DFT results

Crystal & Symmetry & Theory & Result \\
\hline
Lu$_{2}$Co$_{3}$Ru & No. 194 & PBEsol+DMFT at 600 K with a fixed double counting, paramagnetic & DMFT gap in the paramagnetic phase 0.0 eV; DMFT quasiparticle mass enhancement m*/m$_{b}$ 1.56; linear specific-heat coefficient γ (DMFT, per f.u.) 26.4 mJ/(mol K²); equal-time local moment from DMFT 1.528 μ_B; long-time local moment from DMFT 0.39 μ_B \\
MgGaAlS4 & I-4 & r²SCAN & compression modulus 45 GPa \\